Calculated properties

Task: estimate the Boltzmann equation in PET-MAD, on a structure that the potential relaxed and DFT didn't result for rhombohedral Cu13Mg6Co4Sb3O26 (space group R3, rhombohedral) (temperature: 300, grain: 50).
Answer: mean lattice thermal conductivity at 300 K by the Boltzmann equation in a learned potential 11.35 W/(m K), lattice thermal conductivity in its best direction at 300 K by the Boltzmann equation in a learned potential 15.19 W/(m K), lattice thermal conductivity in its worst direction at 300 K by the Boltzmann equation in a learned potential 9.43 W/(m K), ratio of the best direction's lattice thermal conductivity to the worst's at 300 K by the Boltzmann equation in a learned potential 1.61, mean lattice thermal conductivity with one isotope of each element at 300 K by the Boltzmann equation in a learned potential 11.61 W/(m K) and mean width of the phonons, as a share of their frequency, at 300 K by the Boltzmann equation in a learned potential 1.16 %

Q: What does HSE06 give for Ga4SnSb2Te (space group I-42m)?
A: The computed band gap is 0.79 eV.

Task: estimate the r2SCAN result for half-Heusler VFeSb.
Answer: energy of formation -0.11 eV/atom

Task: estimate the r2SCAN+rVV10 result for rhombohedral germanium(II) telluride(01-12).
Answer: surface energy 0.37 J/m2

Task: estimate the r2SCAN result for tetragonal CuGaSi2As4 (space group I-42m, tetragonal).
Answer: energy of formation -0.18 eV/atom

Task: estimate the isotropic Eliashberg theory in r2SCAN result for Zr2Nb2C3O (space group R-3m).
Answer: superconducting temperature by isotropic Eliashberg theory in r2SCAN 9.9 K

Q: What does HSE06 with spin-orbit coupling give for rhombohedral LaBi2Te4I (space group R3m, rhombohedral)?
A: The share of the conduction edge's spins on one axis in HSE06 is 50 %, the spin splitting at the conduction edge in HSE06 is 333 meV, the band gap with spin-orbit coupling in HSE06 is 0.17 eV, the share of the valence edge's spins on one axis in HSE06 is 50 %, the spin splitting at the valence edge in HSE06 is 199 meV and the linear coefficient of the valence edge's spin splitting in HSE06 is 2.12 eV Å.

Q: What does HSE06 give for monoclinic Ba2GaNbN4 (space group C2/c, monoclinic)?
A: The volume is 20.9 Å³/atom.

Q: What does r2SCAN+U+rVV10 give for orthorhombic NiGaAlO4 (space group Imma, orthorhombic)?
A: The bulk modulus is 216 GPa.

Task: estimate the r2SCAN+U result for PbHfV2O8 (space group I-4).
Answer: bulk modulus 150 GPa

Q: What does r2SCAN give for rhombohedral Tb5YN4 (space group R-3m, rhombohedral)?
A: The volume is 18.7 Å³/atom.

Q: What does r2SCAN+rVV10 give for rhombohedral KZn4As2P(10-17) (space group R-3m, rhombohedral) (remark: may be polar)?
A: The surface energy is 0.55 J/m2.

Q: What does r2SCAN+U give for Na2NiTiO4 (space group C2/c)?
A: The largest atomic moment is 1.68 μB, the magnetisation is 0.00 T and the lead of parallel spins over the best other order is -2 meV per magnetic atom.

Task: estimate the HSE06 result for monoclinic Ca4HoO(BO3)3 (space group Cm, monoclinic) (remark: 4f levels left out).
Answer: computed band gap 6.24 eV

Task: estimate the r2SCAN+rVV10 result for TlCu3In6GeSe13 (space group R3) (temperature: 300).
Answer: lattice thermal conductivity in its best direction at 300 K by the Boltzmann equation in r2SCAN 0.32 W/(m K), mean lattice thermal conductivity with one isotope of each element at 300 K by the Boltzmann equation in r2SCAN 0.30 W/(m K), share of the heat-carrying phonons' scattering that is by four-phonon collisions at 300 K by the Boltzmann equation in r2SCAN 21.0 %, free path beyond which half of the heat is carried at 300 K by the Boltzmann equation in r2SCAN 2.4 nm, lattice thermal conductivity along a at 300 K by the Boltzmann equation in r2SCAN 0.29 W/(m K) and lattice thermal conductivity along b at 300 K by the Boltzmann equation in r2SCAN 0.29 W/(m K)

Task: estimate the Boltzmann equation in r2SCAN result for tetragonal Ag2HgSiTe4 (space group I-4, tetragonal) (temperature: 300).
Answer: mean lattice thermal conductivity at 300 K by the Boltzmann equation in r2SCAN 0.49 W/(m K), lattice thermal conductivity in its worst direction at 300 K by the Boltzmann equation in r2SCAN 0.47 W/(m K), ratio of the best direction's lattice thermal conductivity to the worst's at 300 K by the Boltzmann equation in r2SCAN 1.08, mean width of the phonons, as a share of their frequency, at 300 K by the Boltzmann equation in r2SCAN 7.02 % and share of the lattice thermal conductivity that is tunnelling between modes at 300 K by the Boltzmann equation in r2SCAN 19.91 %

Task: estimate the r2SCAN+rVV10 result for triclinic ordered In2Zr0.5Ti0.5Se5(100) (space group P1, triclinic).
Answer: surface energy 0.42 J/m2

Q: What does r2SCAN give for triclinic Rb2Si4O9(001) (space group P-1, triclinic)?
A: The surface energy is 0.24 J/m2.

Task: estimate the strained cells' stresses (r2SCAN+rVV10) result for tetragonal CuAuAl2Te4 (space group I-4, tetragonal) (temperature: 300, bands: hse06, carriers: electrons, doping: 19).
Answer: longitudinal modulus, as AMSET was given it 90 GPa

Task: estimate the r2SCAN+rVV10 result for K2Se5 (space group P212121).
Answer: net moment 0.00 μB/atom

Task: estimate the r2SCAN result for FePdAs (space group P21/m).
Answer: volume 14.6 Å³/atom

Task: estimate the r2SCAN+DMFT at 600 K with no U on the anions and a fixed double counting, paramagnetic, from the conductivity under 0.5 eV result for tetragonal CoFe3S4 (space group P-42m, tetragonal) (double counting: fixed, bands: r2scan, kelvin: 600, wavelength: 5000) (remark: as a metal, which may be false).
Answer: plasma energy of the conductivity under 0.5 eV by DMFT 2.63 eV

Task: estimate the r2SCAN result for rhombohedral AgPbO2 (space group R-3m, rhombohedral).
Answer: contrast of the reflectance between polarisations at 633 nm 6 points and redness a* less yellowness b* 1.0

Q: What does rev-vdW-DF2 give for rhombohedral WSi2As2P2 (space group R3m, rhombohedral)?
A: The net moment is 0.00 μB/atom.